| formula | space group | case | method | calculated band gap [eV] | expt. |
|---|---|---|---|---|---|
| Ba2SrHf2TiO9 | Cmmm | - | LAK | 3.01 | - |
| hexagonal Co₂PBr | P6̄m2 | (112̄0) facet, thickness t = 9.6 Å | DFT (LDA) | 0.00 | - |
| gamma-TiCu | P4/nmm | (001) surface, 5.9 Å film | DFT-PBE | 0.00 | - |
| monoclinic Sc₃Al₂GaN₆ | C2/m | - | RPBE | 0.81 | - |
| orthorhombic ditantalum pentoxide (Ta₂O₅) | Cmmm | (010) facet, thickness t = 13.1 Å | HSE06@PBE | 2.84 | bulk Ta2O5 (phase not stated): band gap 3.9 eV |
| MnP-type WP | Pnma | (100) surface, 8.5 Å film | DFT (LDA) | 0.00 | bulk WP (B31, Pnma): band gap 0 eV (a metal, no gap) |
| monoclinic K₄NaCl₅ | C2/m | (100) facet, thickness t = 12.8 Å | DFT-HSE06 | 4.72 | - |
| orthorhombic CsCuCl₂Br | Cmcm | (100) facet, thickness t = 14.5 Å | DFT-r2SCAN | 0.00 | - |